We ran PET-OMat-S (machine-learned potential) on a substitutional Bi impurity at the Ge site (next to 3 Ge and 1 Sn) in trigonal SnGeSi (P3m1) (1/8 substitution) and found that its substitution energy is 0.60 eV.

We ran SevenNet-l3i5 (machine-learned potential) on a substitutional Cr impurity at the W site (site 1 of 2) in orthorhombic ReW2TaSe8 (Pmm2) (1/4 substitution) (remark: doubtful: it includes the strain energy of another functional's geometry) and found that its substitution energy is 0.50 eV.

We ran GGA-PBE on a substitutional N impurity at the S site (next to 3 Cr) in trigonal CrWS2Se2 (P3m1) (1/8 substitution) (remark: doubtful: it includes the strain energy of another functional's geometry) and found that its substitution energy is 1.67 eV.

We ran r2SCAN+D3(BJ) on a substitutional Bi impurity at the Te site in rhombohedral GaTlSeTe (R3m) (1/7 substitution) (remark: doubtful) and found that its substitution energy is 1.08 eV.

When a substitutional Zr impurity at the Ti site in orthorhombic NbTiO4 (Pmma) (1/4 substitution) is calculated with GGA-PBEsol, the substitution energy is -0.38 eV.

When a substitutional Ba impurity at the Sr site in tetragonal NbTiSr2O6 (I4/m) (1/6 substitution) is calculated with SCAN (remark: doubtful: it includes the strain energy of another functional's geometry), the substitution energy is 0.07 eV.

We ran MACE-MPA-0 (machine-learned potential) on a substitutional B impurity at the C site in trigonal TaCr3CN3 (P3m1) (1/4 substitution) and found that its substitution energy is 0.27 eV.

When a substitutional Zn impurity at the Li site in rocksalt LiCl (Fm-3m) (1/27 substitution) is calculated with DFT-LDA (remark: doubtful: it includes the strain energy of another functional's geometry), the substitution energy is 4.12 eV.

We ran PBE+D3(BJ) on a substitutional Cr impurity at the W site in 3R-WS2 (R3m) (1/16 substitution) (remark: doubtful) and found that its substitution energy is 0.57 eV.

We ran MACE-MPA-0 (machine-learned potential) on a substitutional Ni impurity at the Cu site in tetragonal Al2Cu (I4/mmm) (1/9 substitution) (remark: doubtful: it includes the strain energy of another functional's geometry) and found that its substitution energy is -0.88 eV.

We ran r2SCAN meta-GGA on a substitutional O impurity at the N site in hexagonal MoN (P6_3/mmc) (1/16 substitution) and found that its substitution energy is -0.55 eV.

When a substitutional F impurity at the S site in hexagonal Y4P2S3 (P-6m2) (1/9 substitution) is calculated with GGA-PBEsol (remark: doubtful: it includes the strain energy of another functional's geometry), the substitution energy is -2.47 eV.

When I substituting for S in a sheet of Al4Te2SeS (1 in 4) is calculated with GGA-PBEsol (remark: doubtful: the k-mesh, or the interpolation on it, may be too coarse), the substitution energy is 1.41 eV.

When Br substituting for Te in Zr6FeTe2 (P31m) (1 in 6) is calculated with r2SCAN meta-GGA, the substitution energy is 1.43 eV.

We ran vdW-DF2 on a substitutional Sb impurity at the Se site in trigonal VMoS3Se (P3m1) (1/4 substitution) (remark: doubtful: it includes the strain energy of another functional's geometry) and found that its substitution energy is 2.41 eV.

When S substituting for N (site 6 of 6) in Hf2ZrTa3N6 (P3m1) (1 in 24) is calculated with SevenNet-l3i5 (machine-learned potential), the substitution energy is 2.04 eV.